First-principles data

1. K<sub>2</sub>Na<sub>2</sub>IrO<sub>4</sub> (P2<sub>1</sub>/c), (010) surface, terminated by 2 O, with 2 Na beneath, from the bulk band edges: HSE06 ionization energy 4.56 eV
2. SrCaZn<sub>2</sub>F<sub>8</sub> (I-4), (101) surface, CaF-terminated, with F beneath, from the bulk band edges: r2SCAN ionization energy 7.36 eV
3. Zr2Ru3Sb2 (R3m), (10-11) surface, ending in half a plane of Sb over Zr, from the bulk band edges: r2SCAN ionization energy 3.61 eV
4. Ba3GaSb3 (Pnma), (110) surface, ending in Ba over Sb, Ba (out of BaSb), Sb (out of BaSb), Ga, Ba, Sb, Ba, Sb, Ba, Sb and Ga, from the bulk band edges: HSE06 ionization energy 3.34 eV
5. Cs<sub>2</sub>GeSe<sub>3</sub> (C2/m), (11-1) surface, Cs-terminated, with Se beneath, from the bulk band edges: HSE06 ionization energy 4.80 eV
6. C12H12BIN8Pb (P-1), (010) surface, ending in I over N, from the bulk band edges: HSE06 ionization energy 6.40 eV
7. Lu2ZnO4 (C2/m), (311) surface, ending in 2 Lu over ZnO4, from the bulk band edges: HSE06 ionization energy 6.03 eV
8. LiAsO<sub>3</sub> (C2/c), (010) surface, Li-terminated, with a half-occupied layer of O and Li beneath, from the bulk band edges: HSE06 ionization energy 8.66 eV